formula, symmetry, system, theory, remark, substitution energy [eV]
FeVO4, I-4m2, "Sn substituting for V, 1 in 4", r2SCAN, doubtful, 6.25
Sc₃Rh₂In₃, "P6̄2m, #189", "zinc-for-indium substitution (ZnIn), sublattice concentration 1/9", PBEsol, -, 0.42
TiMo₂S₆, "Cm, #8", "antimony-for-molybdenum substitution (SbMo) (site 2 of 2), sublattice concentration 1/6", HSE06+D3(BJ), -, 4.30
Hf3ZrSe5Te3, P1, "Ti substituting for Hf (next to 4 Se and 2 Te), 1 in 6", r²SCAN+D3(BJ), -, 0.81
Pb₄Sn₃S₄Se₃, "Cm, #8", "arsenic-for-sulfur substitution (AsS) (site 3 of 4), sublattice concentration 1/12", PBEsol, doubtful, 1.49
Cd₄STe₃, "Pmm2, #25", "bismuth-for-tellurium substitution (BiTe) (site 2 of 2), sublattice concentration 1/12", PET-OMAD-S+D3(BJ) (machine-learned potential), -, 1.73
HfNb₂Al₂, "P4/mbm, #127", "mercury-for-aluminum substitution (HgAl), sublattice concentration 1/12", PET-MAD-S 1.6 (machine-learned potential), -, 1.50
ThCoSb, "F4̄3m, #216", "nickel-for-cobalt substitution (NiCo), sublattice concentration 1/8", r²SCAN+rVV10, -, -0.21
HfRu₃C, "Pm3̄m, #221", "scandium-for-hafnium substitution (ScHf), sublattice concentration 1/8", HSE06, doubtful: it includes the strain energy of another functional's geometry, 0.11
Hf2InN, R-3m, "O substituting for N, 1 in 7", r2SCAN, -, -0.63
Ag2BiSbSe4, Imma, "As substituting for Se (next to 3 Ag, 1 Bi and 2 Sb), 1 in 16", PET-OMat-S (machine-learned potential), -, 0.79
PtS, P42/m, "Na substituting for Pt (site 1 of 3), 1 in 16", HSE06, doubtful: it includes the strain energy of another functional's geometry, 1.31
In₂Ga₄Te₃S₃, -, "iodine-for-tellurium substitution (ITe) (next to 3 Ga) in a sheet, sublattice concentration 1/9", HSE06, doubtful: it includes the strain energy of another functional's geometry, 1.23
MoAl₅, "C2/c, #15", "iron-for-aluminum substitution (FeAl) (next to 9 Al and 3 Mo), sublattice concentration 1/30", r2SCAN, -, 0.31
Ca₃Mg₄Sc, "P4/mmm, #123", "sodium-for-calcium substitution (NaCa) (next to 5 Ca, 8 Mg and 1 Sc), sublattice concentration 1/12", HSE06, doubtful: it includes the strain energy of another functional's geometry, 0.53
BeCdSn₂As₄, "I4̄, #82", "bismuth-for-tin substitution (BiSn) (site 2 of 2), sublattice concentration 1/8", MS-B86bl, doubtful: it includes the strain energy of another functional's geometry, 1.19